DFT results

- α-cristobalite SiO2(101) with 4.9 single silanols per nm², etch step (*O)3Si(OH) + HCl(g) + H2O(g) → (*O)3SiCl + H2O(g) + H2O(g) (HCl replacing OH, with H2O as the proton's relay), 1.63 nm² cell: ωB97M-V//r2SCAN+rVV10 with a CCSD(T) cluster correction (remark: r2SCAN+rVV10 missed its lab check on barriers; a higher saddle may lie on the way; the saddle covers only a later part of the step) intrinsic activation energy (relative to the adsorbed reactant) 1.16 eV, E_TS − E_separated reactants 0.21 eV, overall barrier including desorption (largest rise from any state to a later one) 1.18 eV
- otherwise H-passivated Si(110) surface, reaction SiH2Cl* → SiH* + HCl(g) (elimination from an adsorbed fragment; the group's Cl leaves with one of its own H atoms) at two bonded surface atoms (Si-SiH2Cl and Si-H), 1.25 nm² slab cell: HSE06-D3(BJ)//r2SCAN+rVV10 (remark: not checked against measurements) energy barrier 2.76 eV, energy barrier of the reverse surface reaction, from adsorbed products 0.09 eV, overall energy barrier including desorption (largest rise from any state to a later one) 2.96 eV